According to DFT (r2SCAN), triclinic Mg₈Hg₃GeS₁₂ (1̄32) in P1, No. 1 has a surface energy γ of 0.47 J/m².

According to DFT (r2SCAN), hexagonal Ti₃Rh₂Cd₃ (202̄1) in P6̄2m, No. 189 has a surface energy γ of 1.57 J/m².

According to r²SCAN+rVV10, the (010) surface of K3Ge(OH)S3·H2O in P-1 has a surface energy γ of 0.33 J/m².

At the r²SCAN+rVV10 level, tetragonal LaPdSb₂ (102) in P4/nmm, No. 129 shows a surface energy γ of 0.93 J/m².

At the DFT (r2SCAN) level, tetragonal Cu₂MgO₄ (211) in I4₁/a, No. 88 (remark: may be polar) shows a surface energy γ of 1.29 J/m².

At the r²SCAN+rVV10 level, trigonal TmAgTe₂ (112̄0) in P3m1, No. 156 shows a surface energy γ of 0.57 J/m².

At the r²SCAN+rVV10 level, orthorhombic rubidium tribromoplumbate (001) in Cmcm, No. 63 shows a surface energy γ of 0.27 J/m².

According to DFT (r2SCAN), orthorhombic SrLaAuSi₃ (111) in Fmmm, No. 69 has a surface energy γ of 0.90 J/m².

According to DFT (r2SCAN), orthorhombic MgRhSi (101) in Pnma, No. 62 has a surface energy γ of 1.27 J/m².

According to r²SCAN+rVV10, triclinic Tl₃GeTe₃ (100) in P1̄, No. 2 has a surface energy γ of 0.32 J/m².

At the DFT (PBEsol) level, cubic Sc₃TlB (100) in Pm3̄m, No. 221 shows a surface energy γ of 1.25 J/m².

According to r²SCAN+rVV10, rhombohedral Ba₃Lu₄O₉ (022̄7) in R32, No. 155 has a surface energy γ of 1.23 J/m².

According to DFT (r2SCAN), hexagonal Ti₃PbC₂ (101̄0) in P6₃/mmc, No. 194 has a surface energy γ of 1.73 J/m².

At the RPBE level, hexagonal YCo₃B₂ (202̄1) in P6/mmm, No. 191 (spin-restricted) shows a surface energy γ of 1.99 J/m².

At the DFT (r2SCAN) level, monoclinic Cs₂Mg₃SnP₄ (001) in Cm, No. 8 (remark: may be polar) shows a surface energy γ of 0.41 J/m².

According to r²SCAN+rVV10, rhombohedral platinum sesquisulfide (0001) in R3̄m, No. 166 has a surface energy γ of 0.21 J/m².

According to DFT (r2SCAN), the (221) surface of L12 NiPt3 in Pm-3m has a surface energy γ of 1.92 J/m².

At the DFT (r2SCAN) level, hexagonal BaBe₃O₄ (101̄1) in P6̄2c, No. 190 shows a surface energy γ of 1.20 J/m².

According to DFT (r2SCAN), the (100) surface of LaPd2GaSi in P4/nmm has a surface energy γ of 1.25 J/m².

According to DFT (r2SCAN), rhombohedral Cs₂K₇ (0001) in R3̄m, No. 166 has a surface energy γ of 0.09 J/m².

At the DFT (LDA) level, hexagonal CaGa₅ (0001) in P6/mmm, No. 191 shows a surface energy γ of 0.61 J/m².

According to DFT (r2SCAN), double perovskite La₂MnTiO₆ (101̄) has a surface energy γ of 1.16 J/m².

According to DFT (r2SCAN), orthorhombic Ca₃Pt₂P₃ (021) in Cmcm, No. 63 has a surface energy γ of 0.91 J/m².

At the DFT (r2SCAN) level, the (116) surface of Ca2Pd5As2 in P4/mmm shows a surface energy γ of 0.91 J/m².

At the r²SCAN+rVV10 level, monoclinic Ba₂Sb₃ (101̄) in P2₁/c, No. 14 (remark: perhaps lowered by a distortion) shows a surface energy γ of 0.59 J/m².

According to DFT (r2SCAN), the (116) surface of MgZnSn2As4 in I-4 has a surface energy γ of 0.73 J/m².

At the r²SCAN+rVV10 level, trigonal Mg₃TeSe₂ (123̄2) in P3̄m1, No. 164 shows a surface energy γ of 0.60 J/m².

According to DFT (r2SCAN), tetragonal Ti₂TaSi₂ (201) in P4/mbm, No. 127 has a surface energy γ of 2.38 J/m².

At the r²SCAN+U level, the (001) surface of RbFeF4 in P4/mmm shows a surface energy γ of 0.18 J/m².

According to DFT (r2SCAN), the (111) surface of Ag16Cu8PtO4(PO4)7 in P1 (remark: may be polar) has a surface energy γ of 0.45 J/m².

According to r²SCAN+rVV10, rhombohedral CdGa₄Sb₄Se (112̄0) in R3m, No. 160 has a surface energy γ of 0.64 J/m².

According to DFT (r2SCAN), hexagonal Ta₃AlC₂ (0001) in P6₃/mmc, No. 194 has a surface energy γ of 2.62 J/m².